DFT results

formula	symmetry	theory	result
MgZrCu2	P63/mmc	r2SCAN	states at the Fermi level per eV per atom of its element (Zr 4d) 1.21; states at the Fermi level per eV per atom of its element (Cu 3d) 0.12
CrNi9Al2	P4/mmm	r2SCAN	states at the Fermi level per eV per atom of its element (Cr 3d) 0.95; states at the Fermi level per eV per atom of its element (Ni 3d) 0.81; states at the Fermi level per eV per atom of its element (Al 3p) 0.099
Cr1 Mo2 S4	C2/c	r2SCAN	states at the Fermi level per eV per atom of its element (Cr 3d) 0.33; states at the Fermi level per eV per atom of its element (Mo 4d) 0.17; states at the Fermi level per eV per atom of its element (S 3p) 0.044
TiVB2	Amm2	r2SCAN	states at the Fermi level per eV per atom of its element (Ti 3d) 0.71; states at the Fermi level per eV per atom of its element (V 3d) 0.98; states at the Fermi level per eV per atom of its element (B 2p) 0.064
CaIn2Bi2	Cmcm	r2SCAN+rVV10	states at the Fermi level per eV per atom of its element (Ca 3d) 0.27; states at the Fermi level per eV per atom of its element (In 5s) 0.14; states at the Fermi level per eV per atom of its element (In 5p) 0.22; states at the Fermi level per eV per atom of its element (Bi 6s) 0.024; states at the Fermi level per eV per atom of its element (Bi 6p) 0.50
Au1 La1 Zn1	P-6m2	r2SCAN	states at the Fermi level per eV per atom of its element (La 5d) 1.33; states at the Fermi level per eV per atom of its element (La 4f) 0.18; states at the Fermi level per eV per atom of its element (Au 5d) 0.058; states at the Fermi level per eV per atom of its element (Zn 3d) 0.007
Mg2Pd3In3	P63/mcm	r2SCAN	states at the Fermi level per eV per atom of its element (Pd 4d) 0.11; states at the Fermi level per eV per atom of its element (In 5s) 0.047; states at the Fermi level per eV per atom of its element (In 5p) 0.27
P2 S3 Sb1 Y6	C2/m	r2SCAN	states at the Fermi level per eV per atom of its element (Y 4d) 0.50; states at the Fermi level per eV per atom of its element (Sb 5s) 0.004; states at the Fermi level per eV per atom of its element (Sb 5p) 0.12; states at the Fermi level per eV per atom of its element (P 3p) 0.056; states at the Fermi level per eV per atom of its element (S 3p) 0.063
Ca2 Cr1 Ni3 P4	P-4m2	r2SCAN	states at the Fermi level per eV per atom of its element (Ca 3d) 0.14; states at the Fermi level per eV per atom of its element (Cr 3d) 0.60; states at the Fermi level per eV per atom of its element (Ni 3d) 0.45; states at the Fermi level per eV per atom of its element (P 3p) 0.24
La2Pd5P2	P4/mmm	r2SCAN	states at the Fermi level per eV per atom of its element (La 5d) 0.25; states at the Fermi level per eV per atom of its element (La 4f) 0.028; states at the Fermi level per eV per atom of its element (Pd 4d) 0.13; states at the Fermi level per eV per atom of its element (P 3p) 0.18
Al3 Cr1 Ge2 La3	P-62m	r2SCAN	states at the Fermi level per eV per atom of its element (La 5d) 0.32; states at the Fermi level per eV per atom of its element (La 4f) 0.033; states at the Fermi level per eV per atom of its element (Cr 3d) 0.32; states at the Fermi level per eV per atom of its element (Al 3p) 0.10; states at the Fermi level per eV per atom of its element (Ge 4s) 0.009; states at the Fermi level per eV per atom of its element (Ge 4p) 0.069
Mo1 Pt2 Rh4	P1	r2SCAN	states at the Fermi level per eV per atom of its element (Mo 4d) 0.68; states at the Fermi level per eV per atom of its element (Rh 4d) 0.93; states at the Fermi level per eV per atom of its element (Pt 5d) 0.55
C5 O1 Ti6	C2/m	r2SCAN	states at the Fermi level per eV per atom of its element (Ti 3d) 0.40; states at the Fermi level per eV per atom of its element (C 2p) 0.10; states at the Fermi level per eV per atom of its element (O 2p) 0.098
Sc4RuZn3	P4/mmm	r2SCAN	states at the Fermi level per eV per atom of its element (Sc 3d) 0.83; states at the Fermi level per eV per atom of its element (Ru 4d) 0.20; states at the Fermi level per eV per atom of its element (Zn 3d) 0.017
Ag2 Sn2 Te3	P21/c	r2SCAN+rVV10	states at the Fermi level per eV per atom of its element (Ag 4d) 0.007; states at the Fermi level per eV per atom of its element (Sn 5s) 0.013; states at the Fermi level per eV per atom of its element (Sn 5p) 0.068; states at the Fermi level per eV per atom of its element (Te 5s) 0.009; states at the Fermi level per eV per atom of its element (Te 5p) 0.034
Au1 Co4 Nb1	F-43m	r2SCAN	states at the Fermi level per eV per atom of its element (Nb 4d) 0.42; states at the Fermi level per eV per atom of its element (Co 3d) 1.23; states at the Fermi level per eV per atom of its element (Au 5d) 0.12
Zr6RuTe2	P-62m	r2SCAN	states at the Fermi level per eV per atom of its element (Zr 4d) 0.80; states at the Fermi level per eV per atom of its element (Ru 4d) 0.48; states at the Fermi level per eV per atom of its element (Te 5s) 0.009; states at the Fermi level per eV per atom of its element (Te 5p) 0.045
Ga1 Pd7 Te2	I4/mmm	r2SCAN	states at the Fermi level per eV per atom of its element (Pd 4d) 0.39; states at the Fermi level per eV per atom of its element (Ga 4s) 0.009; states at the Fermi level per eV per atom of its element (Ga 4p) 0.13; states at the Fermi level per eV per atom of its element (Te 5s) 0.034; states at the Fermi level per eV per atom of its element (Te 5p) 0.67
YV2Co2	I4/mmm	r2SCAN	states at the Fermi level per eV per atom of its element (Y 4d) 0.64; states at the Fermi level per eV per atom of its element (V 3d) 0.83; states at the Fermi level per eV per atom of its element (Co 3d) 0.33
Zr3CuO	Cmcm	r2SCAN	states at the Fermi level per eV per atom of its element (Zr 4d) 0.97; states at the Fermi level per eV per atom of its element (Cu 3d) 0.20; states at the Fermi level per eV per atom of its element (O 2p) 0.041
Al1 Au2 Pd1	P4/mmm	r2SCAN	states at the Fermi level per eV per atom of its element (Au 5d) 0.16; states at the Fermi level per eV per atom of its element (Pd 4d) 0.46; states at the Fermi level per eV per atom of its element (Al 3p) 0.68
Zn4 Zr5	P63/mcm	r2SCAN	states at the Fermi level per eV per atom of its element (Zr 4d) 1.01; states at the Fermi level per eV per atom of its element (Zn 3d) 0.019
Hf1 Se6 Ti2	P-31m	r2SCAN+rVV10	states at the Fermi level per eV per atom of its element (Hf 5d) 0.066; states at the Fermi level per eV per atom of its element (Ti 3d) 0.14; states at the Fermi level per eV per atom of its element (Se 4p) 0.018
Ta6RhSb	Pm-3	r2SCAN	states at the Fermi level per eV per atom of its element (Ta 5d) 1.17; states at the Fermi level per eV per atom of its element (Rh 4d) 1.06; states at the Fermi level per eV per atom of its element (Sb 5s) 0.021; states at the Fermi level per eV per atom of its element (Sb 5p) 0.18